First-principles data

With r²SCAN+D3(BJ), we obtain for Zn2MgS2Se (I-4m2, No. 119) a hole eff. mass (directional harmonic avg.) of 0.477 m₀.